Computed values

At the HSE06 level, monoclinic K4Y2Sb2Se7I in Cm, no. 8 (pair in the close arrangement) shows a calculated widest gap near the Fermi level of 1.631 eV and a calculated gap between filled and empty levels of 1.631 eV.
At the HSE06 level, the (100) surface of Sr2In2O5 in C2/m (9.6 Å film) shows a mean distance to the nearest neighbour of 2.222 Å, a distance between the film's outermost nuclei of 7.575 Å and a shortest distance between two atoms of 2.088 Å.
According to r2SCAN, lutetium incorporated on the scandium sublattice (Lu_Sc) in 2H-ScCuO2 in P63/mmc, no. 194 (Lu doping level: 25%) has a calculated widest gap near the Fermi level of 2.621 eV and a calculated gap between filled and empty levels of 2.621 eV. In experiments on undoped ScCuO2 (phase not stated), the band gap is 3.5 eV.
At the LDA (VWN) level, sodium incorporated on the yttrium sublattice (Na_Y) in AlB2-type yttrium diboride in P6/mmm, no. 191 (site fraction 1/8) shows a density of states within about 0.4 eV of the Fermi level of 0.303 states/eV per atom.
At the TASK level, the (010) surface of monoclinic Ca5MgS6 in C2/m, no. 12 (17.7 Å thin film) shows a calculated smallest direct gap of 3.632 eV.
According to PBEsol, Zr8Se3S in Imm2 has a volume of 20.8 Å³ per atom.
At the HSE06 level, the (101) surface of tetragonal InGa2Sn in P4/nmm, no. 129 (8.2 Å thin film) (remark: doubtful: it includes the strain energy of another functional's geometry) shows a surface energy of 0.26 J/m².
According to PBEsol, Ge substituting for C (site 1 of 2) in Ta5Nb5C2N3 in P3m1 (25% Ge) has a density of states within about 0.4 eV of the Fermi level of 0.440 states/eV per atom.
According to PBEsol, the (100) surface of monoclinic Zr3FeCu in C2/m, no. 12 (7.8 Å thin film) has a density of states within about 0.2 eV of the Fermi level of 1.126 states/eV per atom.
At the r2SCAN level, cobalt incorporated on the silver sublattice (Co_Ag) in orthorhombic AgCu2PS4 in Pmn21, no. 31 (site fraction 1/4) shows a lattice constant a of 7.579 Å, a lattice constant b of 6.258 Å, a lattice constant c of 6.116 Å, a mean distance from the doped site to its 4 nearest neighbours of 2.321 Å and a change in volume per atom of -1.806 %.
According to SevenNet-0 (machine-learned potential), the (11-20) surface of InAl2P2Sb in P3m1 (4.1 Å film) has a surface energy of 0.38 J/m².
According to r2SCAN, monoclinic SnPbHgO2Cl2 in Cm, no. 8 has a volume of 22.0 Å³ per atom.
According to PBEsol, the (110) surface of orthorhombic TiNbSi4 in F222, no. 22 (8.3 Å thin film) has a surface energy of 2.66 J/m².
According to r2SCAN, orthorhombic WAl2 in Fmmm, no. 69 has a density of states within about 0.4 eV of the Fermi level of 0.739 states/eV per atom.
At the r2SCAN level, a neutral lithium vacancy (V_Li) (site 2 of 5) in monoclinic Li8TeSe3O16 in P2, no. 3 (28-atom supercell) shows a net spin moment of the cell of 1 μB and a largest spin moment on one atom of 0.589 μB.
At the MVS level, arsenic incorporated on the nitrogen sublattice (As_N) in tetragonal TaMoN in P4/nmm, no. 129 (As doping level: 6.25%) shows a density of states within about 0.4 eV of the Fermi level of 0.275 states/eV per atom.
At the rVV10 level, the (11-20) surface of hexagonal KZnP in P63/mmc, no. 194 (10.1 Å thin film) shows an ionization potential of 4.06 eV.
According to optB88-vdW, the (11-20) surface of trigonal WAlN2 in P3m1, no. 156 (6.0 Å thin film) has an electron affinity of 4.02 eV.
At the PBEsol level, Re2WNi12 in I4/m shows a density of states within about 0.4 eV of the Fermi level of 0.930 states/eV per atom, a shear modulus (Hill average) of 123.1 GPa, a Young's modulus (Hill average) of 320.9 GPa, an elastic constant C11 of 398.9 GPa, an elastic constant C12 of 192.3 GPa and an elastic constant C13 of 223.9 GPa.
According to LDA, the (110) surface of tetragonal ZrPd2In in P4/mmm, no. 123 (4.8 Å thin film) has a calculated band gap of 0.00 eV. As measured, bulk ZrPd2In (Heusler, Fm-3m) has a band gap of 0 eV (a metal, no gap).
At the r2SCAN+rVV10 level, the (100) surface of tetragonal NiCu2Si in I-4m2, no. 119 (3.6 Å thin film) (remark: doubtful) shows a density of states within about 0.2 eV of the Fermi level of 0.386 states/eV per atom.
According to MACE-MPA-0 (machine-learned potential), a neutral Mg vacancy in Ca2MgNi2 in P4/mbm (30-atom cell, from the pure elements) has a defect formation energy of 1.08 eV.
According to PBEsol, monoclinic Ca2Pt2GaSn3 in Cm, no. 8 has an energy of formation of -0.78 eV per atom.
According to mTASK, Cd2MgZn5Te8 in Cm has a hole mass (harmonic mean over directions) of 0.291 m_e.
According to mBEEF, the (001) surface of orthorhombic Ba5P4 in Cmce, no. 64 (8.3 Å thin film) (remark: doubtful: it includes the strain energy of another functional's geometry) has a surface energy of 0.38 J/m².
According to r2SCAN, silicon incorporated on the germanium sublattice (Si_Ge) in monoclinic La2NiGeO6 in C2/m, no. 12 (site fraction 1/4) (remark: not the ground state) has a substitution energy of -3.06 eV.
At the r2SCAN level, arsenic incorporated on the selenium sublattice (As_Se) (next to 2 Ge and 1 Sn) in a sheet of ordered Sn0.5Ge0.5Se (site fraction 1/16) (remark: doubtful: it relaxed to a cell whose proportions differ from the given one's by over 8%) shows a work function of 4.68 eV.
At the r2SCAN+SOC level, a two-dimensional crystal of trigonal Fe2Te in P-3m1, no. 164 (1 ML) shows a density of states within about 0.2 eV of the Fermi level of 0.593 states/eV per atom, a largest spin moment on one atom of 2.745 μB and a largest orbital moment on one atom, in size of 0.064 μB.
According to r2SCAN, the (111) surface of cubic Pt3In8Ga in Pm-3m, no. 221 (3.7 Å thin film) has a surface energy of 0.74 J/m².
At the HSE06 level, a neutral O interstitial in Ta3Si2 in P4/mbm (30-atom cell) shows a density of states within about 0.4 eV of the Fermi level of 0.411 states/eV per atom.
According to PBEsol, neutral palladium on the indium site (Pd_In) in triclinic Mg5Pd4In4 in P-1, no. 2 (26-atom supercell) has a density of states within about 0.4 eV of the Fermi level of 0.319 states/eV per atom.
At the PBEsol level, As substituting for Te (next to 1 Be and 3 Zn) in BeZnTe2 in Pmn21 (1 in 16) shows a calculated widest gap near the Fermi level of 1.657 eV and a calculated gap between filled and empty levels of 0.000 eV.